First-principles data

compound; symmetry; system; theory; remark; result
NiPdGe; P4/nmm; -; HISS; -; calculated band gap E_g 0.00 eV
PtSnZr2S8; P3m1; -; TM; doubtful: it includes the strain energy of another functional's geometry; enthalpy of formation -1.07 eV atom⁻¹
titanium diselenide; P63mc; -; rVV10; -; lowest ω_opt(Γ) (< 0 if imaginary) 20.84 cm-1
Au2WTi3; P4/mmm; -; DFT-PBEsol; -; "ρ_0λ averaged over transport directions 9.805 10⁻¹⁶ Ω m²; ρ_0λ within the basal plane 8.704 10⁻¹⁶ Ω m²; out-of-plane (c-axis) ρλ product 13.13 10⁻¹⁶ Ω m²; Poisson's ratio from the Hill-averaged bulk and shear moduli 0.365; aggregate compressional wave velocity V_P 4.383 km s⁻¹; polycrystalline transverse sound velocity 2.020 km s⁻¹"
InHf3N; Pm-3m; -; LDA (VWN); -; calculated band gap E_g 0.00 eV
HfZrW2Ge2; I4mm; -; DFT-HSE06; -; enthalpy of formation -0.49 eV atom⁻¹
Pd8TeS; P-4; -2.4% (001) biaxial strain; DFT-HSE06; -; calculated band gap E_g 0.00 eV
Al8YSr3; P3m1; lattice parameters set to Ca3YAl8 values; r2SCAN+SOC; -; density of states within about 0.4 eV of the Fermi energy 0.493 states/eV per atom
Zn3Ni3Si; R-3m; -; vdW-DF-C09; -; enthalpy of formation -0.29 eV atom⁻¹
BaIn2; Imma; -; revTPSS; doubtful: it includes the strain energy of another functional's geometry; enthalpy of formation -0.51 eV atom⁻¹
PbSnGe4S2Te4; Cm; (001) biaxial strain, ε_∥ = +3%, ε_⊥ = 0; GLLB-SC; -; calculated band gap E_g 1.03 eV
InMn2AgTe4; I-42m; (001) biaxial strain, ε_∥ = +1.5%, ε_⊥ = 0; DFT-r2SCAN; -; total magnetic moment per atom 0.00 Bohr magnetons per atom